crystal	system	method	remark	forward activation barrier from the adsorbed reactant [eV]
reaction MoCp(CO)* → Mo(Cp)* + CO* on Mo(321)	-	optB88-vdW//rev-vdW-DF2	the same calculation in rev-vdW-DF2 missed its lab check; the barrier may be far too high, as the path may not begin at the reactant's lowest pose	0.95
reaction Ru(EtCp)(dmpd)* → Ru(dmpd)* + (EtCp)* on Ru(0001) precovered with 3.8 NH per nm²	1.59 nm² cell, dmpd: 2,4-dimethylpentadienyl	optB88-vdW//rev-vdW-DF2	the same calculation in rev-vdW-DF2 missed its lab check on clean surfaces' barriers; the saddle is mainly another motion than the bond's breaking	1.17